r2SCAN meta-GGA run on NbCo (space group Pmma) finished: density of states within about 0.4 eV of the Fermi level = 1.006 states/eV per atom
r2SCAN+SOC run on V₃GaC₂ (space group P6₃/mmc), Sn_Ga defect, 1 in 8 finished: substitution energy = 0.88 eV
BLYP run on La2Zn4GaAl3 (space group P-4m2), neutral La vacancy, 30-atom cell, from the pure elements (remark: doubtful: it includes the strain energy of another functional's geometry) finished: defect formation energy = 3.31 eV
r2SCAN+rVV10 run on La₅NS₄(110) surface (space group I4/mmm), 5.7 Å film finished: surface energy = 0.75 J/m²
r2SCAN meta-GGA run on Ti₈Nb₂CrSb₅ (space group C2), Bi_Sb defect (next to 2 Nb and 8 Ti), 1 in 10 finished: density of states within about 0.4 eV of the Fermi level = 0.803 states/eV per atom
HSE06 hybrid DFT run on SrPdP (space group P213), Co substituting for Pd, 1 in 8 finished: density of states within about 0.4 eV of the Fermi level = 0.309 states/eV per atom
rVV10 run on ZrTi₂SnS₈ (space group P3m1), neutral Sn_S defect (site 1 of 8), 36-atom cell, from the pure elements finished: defect formation energy = 1.50 eV
r2SCAN meta-GGA run on ScCu₄In (space group F-43m), Ag_Cu defect, 1 in 16 finished: density of states within about 0.4 eV of the Fermi level = 0.205 states/eV per atom